Calculated properties

Formula, Symmetry, Case, Functional, Remark, Result
nitrogen vacancy with an added fluorine atom near the interface of Si3N4 deposited on the polar faces of GaN, -, "a-Si3N4/GaN(0001) Ga-face, interface 1, 3.4 Å into the a-Si3N4", r2SCAN, one site in one model; shallow levels aren't counted, charge state with minimum formation energy at the GaN VBM 2 e; thermodynamically stable charge state at E_F = E_CBM in GaN 0.00 e
hafnium zirconate (HfZrO4), "Pc, monoclinic", "silver-for-hafnium substitution (Ag_Hf), μ_tot(q = 0) = 1 μB, μ_tot(q = -1) = 0 μB", HISS, the host also self-traps holes; such values missed their lab check, "vertical emission energy for radiative capture of a hole by the defect in charge state -1 0.46 eV; vertical valence-band-to-defect transition energy, initial charge 0 3.04 eV"
clean m-ZrO2(-111), -, "C atom (bonded to 3 H and N; one of 3 alike) of intact adsorbed NMe3, areal coverage of 0.75 per square nanometer", PBEsol ΔSCF on r2SCAN+rVV10 geometries, "its lab check passed, but had no case like this", BE(C 1s) relative to E_vac of the surface prior to adsorption (single-line experimental calibration) 291.07 eV
"aqueous conversion of C4H5O5⁻ (singlet, protonated at alcohol O and carboxyl O) to C4H5O5⁻ (singlet, closed by a hydrogen bond from an acidic OH to another of its oxygens, protonated at alcohol O and carboxyl O)", -, "ligand, in any protonation state: L-malate", ωB97M-V/SMD//B3LYP-D4 with no outer waters, not checked against measurements, standard Gibbs energy difference (products − reactants) at 25 °C -13.6 kJ mol⁻¹
C2H5 on the (0001) surface of ruthenium precovered with 2.0 CH2CHCHCH2 species per nm², -, slab area 1.02 × 10⁻¹⁴ cm² per cell, r2SCAN+rVV10//rev-vdW-DF2, the same calculation in rev-vdW-DF2 missed its lab check on clean surfaces, formation energy relative to CH4(g) and H2(g) 0.91 eV; shift in adsorption energy vs. the clean surface (positive if weaker) 0.19 eV
NiSi2, Fm-3m, "fluorite-type structure, in shear on (111) along [11-2], other stresses relaxed", r2SCAN, -, true (Cauchy) shear stress when sheared by 21% 12.2 GPa; true (Cauchy) shear stress when sheared by 23.8% 13.8 GPa; true (Cauchy) shear stress when sheared by 24.5% 13.7 GPa; true (Cauchy) shear stress when sheared by 25.4% 13.3 GPa; true (Cauchy) shear stress when sheared by 26.2% 12.5 GPa; true (Cauchy) shear stress when sheared by 28% 10.6 GPa
"bare tetragonal SrTiO3(001), TiO2-ended", -, "ordered monolayer of the phosphonic acid C6H7O3P (R-PO(OH)2 → RPO3H* + H*, R = phenyl, H* on a surface anion), packing density 4.95 molecules/nm², 3 per supercell", rev-vdW-DF2, "this kind of calculation missed its lab check; such changes were mostly too negative; not every molecule is bonded to the surface; protons moved, so the layer isn't quite the equation's product", "ΔΦ (vacuum level shift, no band bending) -1.11 eV"
beta-gallium sesquioxide, -, "manganese-for-gallium substitution (Mn_Ga), neutral defect on the octahedrally coordinated Ga site, 4 unpaired spins", r2SCAN, -, Mn displacement from the ideal lattice site 0.02 Å
hexagonal gallium mononitride, -, "defect pair of an aluminum-for-gallium substitution and a beryllium interstitial (Al_Ga–Be_i), charge +2, Cs symmetry, local vibrational mode: the 9th highest of 10 found about its light atoms, in a phonon gap", r2SCAN, further local modes may be missing, fractional contribution of the defect's aluminum atom to the kinetic energy of the mode 0.14; mode KE fraction on one nearby Ga 0.07; fractional contribution of the defect's beryllium atom to the kinetic energy of the mode 0.05; fraction of the mode's kinetic energy on a Ga atom 2.57 Å from the defect's Be atom 0.04; fractional contribution to the kinetic energy of the mode from one nitrogen atom located 1.67 Å from the defect beryllium 0.04; fraction of the mode's kinetic energy on a Ga atom 2.26 Å from the defect's Be atom (larger fraction of 2 such atoms) 0.04
bare wurtzite ZnO(10-10), -, "C atom (in C2H3O2; bonded to 2 O and C) of reacted acetic acid (split into C2H3O2 (on Zn) and H (on O)), coverage 0.75 per nm²", r2SCAN ΔSCF on r2SCAN+rVV10 geometries, not checked against measurements; other products may be lower, initial-state C 1s binding energy shift with respect to C bound to 2 O and another C in gaseous AcOH 0.27 eV
a-In–Ga–Zn–O with cation ratio In:Ga:Zn = 1:3:2, -, "O atom (neighbours Ga at 1.83 Å (which has 4 O), Ga at 1.90 Å (4 O), In at 2.26 Å (6 O)), quenched, defect-free, sample ID 7, 1 eV broadening applied, energy calibrant: measured ZnO peak", r2SCAN with a full core hole, such values missed their lab check; a learned potential made the glass, onset energy of the oxygen K-edge NEXAFS spectrum at the 0.25 Mb level 532.34 eV; center of gravity of the O K-edge absorption from 528 to 548 eV 538.47 eV; energy position of peak 1 of 2 in the O K-edge X-ray absorption near-edge structure 534.2 eV; O K-edge absorption peak energy (2nd of 2 peaks) 539.1 eV
"aminated monoclinic HfO2(001), with 3.8 bridging NH2 and 3.8 bridging OH per nm²", -, "band of the symmetric N-H stretch of weakly hydrogen-bonded NH2 bonded to two Hf (2 modes per cell) at the reacting site after the step N-H* + HfCl4 → N-HfCl3* + HCl, 1.1 nm² cell", rev-vdW-DF2, such values missed their lab check in r2SCAN+rVV10; the product may have lower forms, intensity-weighted mean harmonic frequency 3346 cm^-1
the reaction NH3* → NH2* + H* on Al/Ni-terminated NiAl(110) precovered with 6.4 NH per nm², -, 0.94 nm² cell, rev-vdW-DF2, this method missed its lab check on clean surfaces' barriers; the surface itself rearranges, activation barrier relative to the adsorbed reactant 0.95 eV
C-for-Si substitution in the near-interface region of the SiO2/4H-SiC(1-100) stack, -, "0.3 Å deep in the a-SiO2 layer measured from interface 1, bonded to 1 C and 3 O", HSE06, one site in one model; involves a charge that breaks a bond of the interface's own, "spin-only total magnetic moment of the supercell, charge state -2 0.00 Bohr magnetons; shortest bond length of the C atom, to O, charge state -2 1.357 Å; q_IAO(C), charge state -2 0.62 e"
amorphous ternary oxide containing indium and gallium in a mole ratio of 1 to 1, -, "O atom (bonded to 1 In and 2 Ga; 2.65 Å from the defect) at an O vacancy holding one H (charge +1; as H on metal; the missing O was bonded to 3 In and 1 Ga; nearest metals Ga at 1.9 Å, In at 2.3 Å, In at 2.6 Å, In at 2.7 Å and Ga at 3.6 Å)", LAK on r2SCAN geometries, such values missed their lab check; a learned potential made the glass, ¹⁷O NMR quadrupolar coupling parameter C_Q 4.64 MHz
gaseous SrF2, -, name: strontium difluoride, binary-encounter-Bethe (BEB) theory on G0W0 levels//ωB97X-D3(BJ), not checked against measurements, "k_iz (Maxwellian, T_e = 2 eV) 1e-16 m³/s; k_iz (Maxwellian, T_e = 3 eV) 1e-15 m³/s; k_iz (Maxwellian, T_e = 5 eV) 7.3e-15 m³/s; k_iz (Maxwellian, T_e = 10 eV) 3.9e-14 m³/s"
a-In–Ga–Zn–O with cation ratio In:Ga:Zn = 1:3:6, -, "Ga atom (neighbours O at 1.87, 1.89, 1.93, 1.99 and 2.01 Å; nearest metal Zn at 2.80 Å; 3.84 Å from the defect) at an O vacancy holding one H (charge 0; as H on metal; the missing O was bonded to 2 Ga and 1 Zn; nearest metals Ga at 1.7 Å, Zn at 2.0 Å, Ga at 2.3 Å, Zn at 3.2 Å and Ga at 3.3 Å)", LAK on r2SCAN geometries, not checked against measurements; a learned potential made the glass; the isotropic part lacks core polarization; this form is never the stable one in HSE06, isotropic hyperfine coupling a_iso of gallium-69 67.3 MHz; gallium-69 principal hyperfine value of least magnitude 63.6 MHz; principal ⁶⁹Ga HFCC (middle in magnitude) 63.9 MHz; principal value of A(⁶⁹Ga) with the largest magnitude 74.3 MHz
dimerized Si(100) (2×1) with a single Cl chemisorbed on every dimer atom, -, "one impact of a neutral 25 eV Kr atom, normal incidence, aimed 0.1 Å from the highest Si atom, on a line passing 0.75 Å from an Cl 1.9 Å above the top and 0.10 Å from an Si at the top, slab at 0 K", r2SCAN molecular dynamics, "not checked against measurements; one trajectory, not a mean", "Kr kinetic energy after reflection 1.15 eV; final-to-initial energy ratio of scattered Kr 4.6 %; polar exit angle θ_f of scattered Kr, measured from the normal 15 degrees; angular deflection of the scattered krypton from its initial direction 165 degrees"
amorphous ternary oxide containing indium and gallium in a mole ratio of 2 to 1, -, "O atom (bonded to 3 Ga; to 1 In and 2 Ga without the defect; 3.42 Å from the defect) at interstitial H (charge +1; as a hydroxyl; nearest metals Ga at 2.4 Å, In at 2.6 Å, Ga at 2.8 Å, Ga at 2.9 Å and In at 3.0 Å)", LAK on r2SCAN geometries, such values missed their lab check; a learned potential made the glass, ¹⁷O NMR quadrupolar coupling parameter C_Q 4.05 MHz
hafnium(IV) silicate (HfSiO4), "I41/amd, tetragonal", "defect pair of a silicon antisite on the hafnium site and an oxygen vacancy defect (Si_Hf–Vac_O), charge -1, spin 1/2, about C1 symmetry, nucleus: Si with 3 O at 1.74 to 1.76 Å, part of the defect and with the most spin", DD-PBE0 on HSE06 geometries, -, site spin magnetisation (Voronoi-cell integration) 0.628 electrons
decomposition of TiF4* into TiF3* and F* over Si-terminated C54 TiSi2(111) with N(CH3)2 preadsorbed at 3.7 × 10¹⁴ cm⁻², -, slab area 1.36 × 10⁻¹⁴ cm² per cell, optB88-vdW//rev-vdW-DF2, "the same calculation in rev-vdW-DF2 missed its lab check on clean surfaces' barriers; the saddle has no imaginary mode on a rigid slab; the surface itself rearranges; the layer rearranges into a higher form than its reference, and a lower one may exist", "activation barrier relative to the adsorbed reactant 0.32 eV; transition-state energy referenced to the vapor-phase reactant -0.19 eV; transition-state energy relative to that on the clean surface, both referenced to the gas phase 0.00 eV"
zinc-blende ZnSe, F-43m, "interstitial H, charge +1, no free-carrier scattering, 1e20 defects/cm³", PBEsol (partly with r2SCAN force constants) + T-matrix and Boltzmann transport, "the same calculation in r2SCAN missed its lab check on dopants that give free carriers; the defect's scattering is probably a little low; rough, as an atom is too loosely held to be harmonic", drop in κ_lat at T = 300 K 46 %; 1/κ_defective − 1/κ_pristine at 300 K 47 m K/kW
c-boron nitride, -, gold interstitial (Au_i), DD-RSH-CAM, "a lower state may be missing; not converged with the cell's size; spin-orbit coupling matters here, and is left out; less sure for a partly filled d or f shell; the guest may have taken a host atom's site; this method missed its lab check", (+2/+1) double donor level above the valence band 1.27 eV; (+2/+1) double donor level below the conduction band 5.27 eV; (+1/-1) transition level above the valence band 3.38 eV; (+1/-1) transition level below the conduction band 3.16 eV
N on O's site near the interface of amorphous HfO2 on amorphous InGaZn4O7, -, "4.0 Å into the amorphous InGaZn4O7 from interface 2, at a site bonded to 1 Ga + 2 Zn", HSE06, one site in one model; this method missed its lab check, "isotropic HFCC (14N) of the atom with the largest spin population, charge state +4 54.8 MHz"
CuAu-I ordered InGaAs2, "P-4m2, tetragonal", "defect pair of a beryllium-for-gallium substitution and a sulfur-for-arsenic substitution (Be_Ga–S_As), In and Ga in alternate (001) planes (the real alloy is mostly random), charge 0, Cs symmetry, atom: the defect's S, with 1 Be, 1 Ga and 2 In as neighbours", r2SCAN, -, "ω_E (stiffest axis, all other atoms clamped) 242 cm^-1; Einstein wavenumber along the intermediate principal axis (all other atoms fixed) 226 cm^-1; single-atom vibrational frequency in the softest direction with all other atoms frozen 195 cm^-1"
corundum (aluminum(III) oxide), -, "defect pair of a carbon-for-oxygen substitution and a calcium-for-aluminum substitution (C_O–Ca_Al), charge -1, spin 1, about C1 symmetry, nucleus: Al with 5 O at 1.85 to 1.98 Å and 1 C at 2.08 Å, 2.08 Å from the atom with the most spin", r2SCAN on HSE06 geometries, the isotropic part lacks core polarization, isotropic component of the aluminum-27 hyperfine interaction 33.6 MHz; ²⁷Al anisotropic hyperfine constant b (A∥ = a + 2b) 5.80 MHz
Al(CH3)2Cl* → Al(CH3)Cl* + CH3* on CH3-precovered (7.8 nm⁻²) Al/Ir-terminated IrAl(110), -, slab area 1.02 × 10⁻¹⁴ cm² per cell, r2SCAN+rVV10//rev-vdW-DF2, "the same calculation in rev-vdW-DF2 missed its lab check on clean surfaces' barriers; the barrier may be too high, as the path starts above the reactants' lowest state; a structure isn't fully relaxed", activation barrier relative to the adsorbed reactant 2.14 eV; transition-state energy referenced to the vapor-phase reactant 1.38 eV
Ga-O bond scission in Ga(OH)2(H2O)-OSi(OH)3 (Ga silicate cluster model) by aqueous HF in the presence of H3O⁺, -, "microsolvated by 3 additional H2O, c(preassociated etchant) = 1 mol/L, entering ligand first adds to the metal center", r2SCAN-D4/SMD//B3LYP-D4, "this method missed its lab check; includes the metal's uptake of water; the metal may hold too few waters; forms with a further bridge, which can be much lower, were left out", Gibbs free energy of the product complex relative to the separated reactants at 25 °C -45.3 kJ mol⁻¹
cobalt monoaluminide (CoAl), "Pm-3m, cubic", "random distribution of Co on the Al sublattice, 2.8 per 100 lattice sites, i.e. 6% of the Al sublattice, ferromagnetic initialization", PBEsol, -, density 6.51 g cm⁻³; volume change relative to the perfect crystal with the same number of lattice sites (uncertainty at least 0.5 percentage points) -0.3 %
amorphous ternary oxide containing indium and zinc in a mole ratio of 1 to 1, -, "Zn atom (bonded to 4 O at 1.88 to 2.07 Å), quenched structure 6, no defects", r2SCAN with semicore states, such values missed their lab check; a learned potential made the glass, zinc-67 quadrupolar coupling C_Q -31.2 MHz
the reactant complex of the gas-phase ligand exchange WHCl5 + BH3 → WH2Cl4 + BH2Cl, -, singlet, ωB97X-D3(BJ), -, length of the W–Cl bond that is cleaved in the reaction 2.42 Å; tungsten-chlorine bond order from Mayer analysis for the bond that the reaction breaks 0.79; length of the B–H bond that is cleaved in the reaction 1.21 Å; boron-hydrogen bond order from Mayer analysis for the bond that the reaction breaks 0.97; tungsten–hydrogen distance for the bond that the reaction forms 3.64 Å; tungsten-hydrogen bond order from Mayer analysis for the bond that the reaction forms 0.00
P substituting for Sc at the coincidence interface of Al3Sc(111) with N-terminated TiN(111), -, "area per solute 0.87 nm², supercell with 1:4 surface cells, rotation angle 0°, in-plane strains in TiN of -3.4% and -3.4%", r2SCAN, "not checked against measurements; an idealized interface, with no sites tried inside the TiN", "lowest segregation energy, referenced to a substitutional site in bulk Al3Sc (negative values favour segregation) -0.77 eV"